We ran vdW-DF-cx on Cs2KCr3Te6 (C2/m) (remark: doubtful: it includes the strain energy of another functional's geometry) and found that its enthalpy of mixing ΔH_mix from the R3̄m end members CsCrTe₂ and KCrTe₂ is 7.682 meV atom⁻¹.